the study of a defect (r2SCAN+rVV10, along one configuration coordinate) gives P substituting for S in ordered Mg0.2Cd0.8S (space group I-4) a defect electron-phonon coupling strength (Huang-Rhys S) of 15.7 and an acceptor emission bandwidth at RT of 0.36 eV.

HSE06 hybrid DFT predicts that Sc2TeSe2 (space group Immm) has a theoretical minimum direct band gap of 2.06 eV.

DFT (PBEsol) predicts that Cu3Mg2CsP2 (space group R-3m) has a shear modulus G of 25 GPa and a modulus of elasticity of 61 GPa.

r2SCAN+U+rVV10 predicts that the (111) facet of CuCrO4 (copper(II) chromate) (space group C2/c) has a surface energy σ of 0.65 J m-2.

r2SCAN meta-GGA gives Ni2RuAl2Te (space group P4/nmm) a mean atomic volume of 16.3 Å3/atom.

RPBE predicts that the Cu3Li (0001) surface (space group P6_3/mmc) (remark: relaxed again to a volume 9% larger than its try's) has a DFT (RPBE) adsorption energy for H* of -0.15 eV, an OH adsorption energy (RPBE) of -0.29 eV and a RPBE adsorption energy of H relative to that of OH of 0.14 eV.

DD-RSH-CAM with spin-orbit coupling predicts that Al2CuLiS4 (space group Pc) has a theoretical DD-RSH-CAM direct–fundamental gap difference E_g,dir − E_g of 0.00 eV.

HSE06 hybrid DFT predicts that ThIn2I6 (space group P2_1/c) has a theoretical band gap E_g of 2.96 eV.